Calculated properties

According to r²SCAN, a-InSnMgZnOx (In:Sn:Mg:Zn = 38:33:15:14) (remark: a learned potential made the glass) has a static dielectric constant of 14.0.

According to r²SCAN with HSE06's shift, a-HfYTaTiOx (Hf:Y:Ta:Ti = 52:24:13:11) (remark: a learned potential made the glass) has a calculated Tauc gap of 4.47 eV and a refractive index at 633 nm of 2.095.

According to r²SCAN, a-In-Ga-Sn-O (cation ratio In:Ga:Sn = 44:34:22) (remark: a learned potential made the glass) has a static dielectric constant of 14.7.

According to r²SCAN, a-Co–B–P (60 at.% Co, 23 at.% B and 17 at.% P) (remark: a learned potential made the glass) has a density of 7.430 g/cm³, a mean coordination of 11.0, a mean bond length of 2.339 Å and a formation energy of -0.133 eV/atom.

According to r²SCAN, amorphous silicon phosphorus oxide (P/(Si+P) = 0.15) (remark: a learned potential made the glass) has a static dielectric constant of 4.06.

At the r²SCAN level, amorphous Co50B19Al16Ni15 (remark: a learned potential made the glass) shows a density of 7.235 g/cm³, a mean coordination of 12.0, a mean bond length of 2.437 Å and a formation energy of -0.117 eV/atom.

According to r²SCAN with HSE06's shift, a-Ge–As–Se (38 at.% Ge, 25 at.% As and 37 at.% Se) (remark: a learned potential made the glass; this method failed a lab check: Tauc gap, between like materials) has a calculated Tauc gap of 0.924 eV.

At the r²SCAN with HSE06's shift level, a-SiBSrOx (Si:B:Sr = 52:37:11) (remark: a learned potential made the glass) shows a calculated Tauc gap of 7.14 eV and a refractive index at 633 nm of 1.507.